With SOGGA, we obtain for monoclinic BeHgZn₈Se₆Te₄ in C2 a computed band gap of 0.95 eV.
Calculations on orthorhombic C₂N₂Se₂ in P2₁2₁2₁ with MN12-SX yield a computed band gap of 3.42 eV.
When Cd0.75Hg0.25Te (alloy, F-43m) is measured, the optical gap is 1.15 eV (film, electrodeposited as x = 0.72, annealed at 300 C with Hg loss, optical absorption). With evGW0@r2SCAN, we obtain for Cd3HgTe4 in Fmm2 (+1.5% uniaxial strain along [110], other dimensions held) a computed band gap of 1.02 eV.
With LC-ωPBE, we obtain for trigonal SiBi₄Te₇ in P3̄m1 (+0.75% (0001) biaxial strain) a computed band gap of 4.61 eV.
Calculations on YAg2In2 in I4/mmm with r2SCAN yield a computed band gap of 0.00 eV.
With HISS+SOC, we obtain for C12H8AgN5O3 in C2 (at 1.5 GPa) a computed band gap of 3.62 eV.
With HSE06, we obtain for rhombohedral Ga₃AlBSb₅ in R3m ((0001) biaxial strain, ε∥ = +3%, ε⊥ = 0) a computed band gap of 0.00 eV.
Calculations on V5WRu4 in P4/mmm with HSEsol yield a computed band gap of 0.00 eV.
With HSE06, we obtain for monoclinic VPtS₃Se in Pm (remark: doubtful: the cells may differ in a second way, such as a distortion that only some of them made, so their differences needn't come from the stated change) a computed band gap of 0.73 eV.
Calculations on orthorhombic Cu₆S₅Se in C222 with PBEsol yield a computed band gap of 0.00 eV.
With HSEsol, we obtain for monoclinic CsO₂I in C2/c a computed band gap of 2.82 eV.
With r2SCAN, we obtain for orthorhombic Co₆AgRu₂Al₆ in Fmmm a computed band gap of 0.00 eV.
With r2SCAN, we obtain for orthorhombic Fe₂CoNiGe₈ in Immm ((010) biaxial strain, ε∥ = +1.6%, ε⊥ = 0) a computed band gap of 0.00 eV.
With optB88-vdW, we obtain for orthorhombic Sn₂C₃ in Imma a computed band gap of 0.00 eV.
Calculations on orthorhombic LiCuAg₃Zn₄ in Imm2 (+0.5% (010) biaxial strain) with optB88-vdW yield a computed band gap of 0.00 eV.
Calculations on orthorhombic Sn₂Hg₃Se₂Te₃ in Imm2 with HSE06 yield a computed band gap of 0.00 eV.
With HSE06, we obtain for rhombohedral In₃Ga₄P₆As in R3m (+3% (0001) biaxial strain) a computed band gap of 1.12 eV.
With vdW-DF3-opt2, we obtain for Ir7Al in Fm-3m a computed band gap of 0.00 eV.
Calculations on tetragonal Au₂In₄Sn in I4mm ([001] axis strained by -3.6%, remaining dimensions unchanged) with r2SCAN yield a computed band gap of 0.00 eV.
With mBJ, we obtain for orthorhombic Ba₆HfZr₃O₁₄ in Amm2 a computed band gap of 4.16 eV.
Calculations on tetragonal Pt₄Ni₃Sn in I4/mmm (ferromagnetic) with LDA yield a computed band gap of 0.00 eV.
Experimentally, Ar (solid) has a band gap of 14.2 eV (direct). Calculations on bcc Ar in Im-3m with RS-DDH+SOC yield a computed band gap of 14.06 eV.
With r2SCAN0, we obtain for orthorhombic CN₆O in Pnma (+1.5% (001) biaxial strain) a computed band gap of 5.84 eV.
With r2SCAN, we obtain for orthorhombic Cu₃ZnAl₂ in Cmmm a computed band gap of 0.00 eV.
With r2SCAN, we obtain for orthorhombic Pt₂Pd₃Ni₃ in Pmmm a computed band gap of 0.00 eV.
With HSE12s, we obtain for TlSeS in P21/c (remark: doubtful: the cell's symmetry or starting geometry may have kept it from a lower structure) a computed band gap of 1.20 eV.
With PBEsol, we obtain for orthorhombic C₁₀H₄F₂O₂Se in Pnma a computed band gap of 3.14 eV.
With PBEsol, we obtain for TiTaNb3 in Fmm2 (on the lattice of TiTaW3) a computed band gap of 0.00 eV.
When GeSe (Pnma) is measured, the band gap is 1.08 eV (indirect). With r2SCAN+rVV10, we obtain for tetragonal GeSe (germanium monoselenide) in I4/mmm a computed band gap of 0.00 eV.
With HSE06, we obtain for tetragonal CS₂ (carbon disulphide) in P4₂/mnm (at 2 gigapascals) a computed band gap of 3.10 eV.
Calculations on Hf7Co6 in R-3m (on the lattice of Nb7Co6) with GAM yield a computed band gap of 0.00 eV.
With HSE06, we obtain for orthorhombic Cu₂HgPbS₂Se₂ in Fmm2 a computed band gap of 0.00 eV.